First-principles data

Cl on O's site in amorphous InGaZnO4 (mean over sites) was studied in r2SCAN + transition-state theory (remark: a learned potential made the glass; not checked against measurements; a lower hop is often missed; one hop doesn't show how mobile it is), where its log10 of the lowest-barrier hop rate per second, charge +1, Cl moving to another site, at 100 °C equals -9.2, its log10 of the lowest-barrier hop rate per second, charge +1, Cl moving to another site, at 250 °C equals -2.8 and its log10 of the lowest-barrier hop rate per second, charge +1, Cl moving to another site, at 400 °C equals 0.8.

H interstitial in amorphous Ga-Zn-O (Ga:Zn = 1:1) (site mean) was studied in HSE06 (relaxed in HSE06) + transition-state theory with r2SCAN prefactors (remark: a learned potential made the glass; not checked against measurements; in r2SCAN it would probably ionise first at some sites; a larger cell would probably lower r2SCAN's barrier at some sites), where its lg(k/s⁻¹) at 250 °C of the lowest-barrier reaction turning metal-bound H into hydroxyl, q = -1 equals 0.8.

interstitial Cl in amorphous In-Ga-Zn oxide (In:Ga:Zn = 5:1:3) (mean over sites) was studied in HSE06 (relaxed in HSE06) + transition-state theory with r2SCAN prefactors (remark: a learned potential made the glass; not checked against measurements; a lower hop is often missed; one hop doesn't show how mobile it is), where its log10 of the lowest-barrier hop rate per second, charge -1, Cl moving to another site, at 100 °C equals -8.2, its log10 of the lowest-barrier hop rate per second, charge -1, Cl moving to another site, at 250 °C equals -2.0 and its log10 of the lowest-barrier hop rate per second, charge -1, Cl moving to another site, at 400 °C equals 1.5.

Within HISS + transition-state theory with r2SCAN prefactors, O interstitial in amorphous In-Zn-O (In:Zn = 5:1) (site mean) (remark: a learned potential made the glass; not checked against measurements; it may sooner change its charge at most sites; a lower hop is often missed) is found to have a log10 of the O-O bond-switching rate per second to another O pair over the lowest barrier, charge 0, T = 100 °C of -12.1, a log10 of the O-O bond-switching rate per second to another O pair over the lowest barrier, charge 0, T = 250 °C of -4.9 and a log10 of the O-O bond-switching rate per second to another O pair over the lowest barrier, charge 0, T = 400 °C of -0.9.

an O vacancy occupied by a single H atom in amorphous In-Sn-Zn-O (In:Sn:Zn = 1:1:1) (site mean) was studied in HISS + transition-state theory with r2SCAN prefactors (remark: a learned potential made the glass; not checked against measurements; in r2SCAN it would probably ionise first at some sites), where its log10 rate constant (s⁻¹) at 100 °C for M–H → M′–H transfer over the lowest barrier, q = +1 equals -15.9, its log10 rate constant (s⁻¹) at 250 °C for M–H → M′–H transfer over the lowest barrier, q = +1 equals -7.5 and its log10 rate constant (s⁻¹) at 400 °C for M–H → M′–H transfer over the lowest barrier, q = +1 equals -2.8.

Within HSE06 (relaxed in HSE06) + transition-state theory with r2SCAN prefactors, the N2 interstitial in amorphous Ga2O3 (averaged over void-adjacent sites) (remark: a learned potential made the glass; not checked against measurements; a lower hop is often missed; one hop doesn't show how mobile it is) is found to have a log10 of the hop frequency (s⁻¹) of N2 over its lowest migration barrier at 100 °C, q = 0 of -27.4, a log10 of the hop frequency (s⁻¹) of N2 over its lowest migration barrier at 250 °C, q = 0 of -16.0 and a log10 of the hop frequency (s⁻¹) of N2 over its lowest migration barrier at 400 °C, q = 0 of -9.8.

H_O in a-InGaO (In:Ga = 2:1) (site mean) was studied in DD-PBE0 + transition-state theory with r2SCAN prefactors (remark: a learned potential made the glass; not checked against measurements; in r2SCAN it would probably ionise first at some sites), where its log10 rate constant (s⁻¹) at 100 °C for M–H → M′–H transfer over the lowest barrier, q = +1 equals -9.5, its log10 rate constant (s⁻¹) at 250 °C for M–H → M′–H transfer over the lowest barrier, q = +1 equals -2.9 and its log10 rate constant (s⁻¹) at 400 °C for M–H → M′–H transfer over the lowest barrier, q = +1 equals 0.7.